Simulation summary

When C₅Si₃ [P3m1] is calculated with PBE (remark: doubtful: it includes the strain energy of another functional's geometry), the E_f is 0.53 eV per atom. When GeSiN₂O [Cm] is calculated with MACE-MPA-0 (machine-learned potential), the E_f is -1.18 eV per atom. We ran PBE on NaLaHf2O6 [Amm2] and found that its E_f is -3.28 eV per atom. When Ni7Al2Si2 [P-6m2] is calculated with PBEsol, the E_f is -0.53 eV per atom. When ordered Ge₀.₂Si₀.₈C [R3m] is calculated with PBEsol, the E_f is -0.14 eV per atom. We ran PBEsol on 24R-SiC and found that its E_f is -0.25 eV per atom. Experimentally, SiC (β, cubic, F-43m) has a formation enthalpy of -65.3 kJ/mol (298 K). When Cd3HgZnSe5 [Cm] (Cm order with 67% unlike pairs) is calculated with r2SCAN, the E_f is -0.67 eV per atom. When K₂Zn₃N₂Te [P6/mmm] is calculated with LDA, the E_f is -0.28 eV per atom. We ran PET-MAD-S 1.6 (machine-learned potential) on HgZn4S3Se2 [Cm] and found that its E_f is -0.78 eV per atom. We ran MACE-MPA-0 (machine-learned potential) on Pb₂SnHfO₆ [P4/mmm] and found that its E_f is -2.11 eV per atom. We ran MACE-MPA-0 (machine-learned potential) on HfNiSi4 [R-3m] and found that its E_f is -0.34 eV per atom. We ran PBE+D3(BJ) on Bi₄O₃Te₃ [C2] and found that its E_f is -0.52 eV per atom. We ran PBE+U on MnSiO₄ [P2₁3] and found that its E_f is -2.21 eV per atom. When Tl₂CdTiTe₄ [I4̄2m] is calculated with PET-MAD-S 1.6 (machine-learned potential), the E_f is -0.58 eV per atom. We ran PBE+U on Y₃NiO₆ [Cmc2₁] and found that its E_f is -3.22 eV per atom. When SnPtSSe₃ [P3m1] is calculated with rev-vdW-DF2, the E_f is -0.37 eV per atom.